Calculated properties

* Ga5AlP4As2 (No. 156), +1.6% uniaxial strain along [11-20], other dimensions held: PBEsol orientationally averaged effective hole mass (harmonic average) 0.176 m0, strain energy per atom 2.271 meV per atom, applied uniaxial stress (σ > 0 for tension) 2.101 GPa
* Na3TaNb2O9 (Cmmm): LDA (remark: doubtful) orientationally averaged effective hole mass (harmonic average) 1.567 m0
* wolframite-type ScTaO4 (P2/c), +3% uniaxial strain along [001]: PBE orientationally averaged effective hole mass (harmonic average) 3.587 m0, strain energy per atom 6.897 meV per atom, applied uniaxial stress (σ > 0 for tension) 6.445 GPa
* In2SeS (No. 2): r2SCAN+D3(BJ) orientationally averaged effective hole mass (harmonic average) 0.338 m0
* GaBN2 (No. 156): WC orientationally averaged effective hole mass (harmonic average) 0.677 m0
* NaAlTe2 (No. 140), at 1 GPa: r2SCAN (remark: doubtful) orientationally averaged effective hole mass (harmonic average) 0.669 m0
* KCa4AsO3 (P-6m2), -1% biaxial strain in the (10-10) plane: PBEsol orientationally averaged effective hole mass (harmonic average) 2.074 m0
* Ge4SSeTe2 (No. 6), +3.38% shear strain between [100] and [010]: rev-vdW-DF2 (remark: doubtful: the gap is so narrow that the bands may be inverted) orientationally averaged effective hole mass (harmonic average) 0.192 m0
* Cu2AlGaO4 (No. 164): PBE+U (remark: doubtful) orientationally averaged effective hole mass (harmonic average) 2.479 m0
* W3MoS8 (No. 44), -1% biaxial strain in the (010) plane: PBE+D3(BJ) orientationally averaged effective hole mass (harmonic average) 0.701 m0, strain energy per atom 3.246 meV per atom, direction-averaged in-plane stress σ_ip (positive for tension) -3.059 GPa
* Ga6P5As (P-4m2), -1% uniaxial strain along [100]: GLLB-SC orientationally averaged effective hole mass (harmonic average) 0.228 m0
* LuNbO4 (No. 115): revTPSS orientationally averaged effective hole mass (harmonic average) 1.237 m0